1. Ag3Cu [P-6m2], (11-20) surface, 7.0 Å film: HSEsol calculated bandgap energy 0.00 eV
2. Fr2NaAsBr6 [Fm-3m]: HSE06 calculated bandgap energy 3.21 eV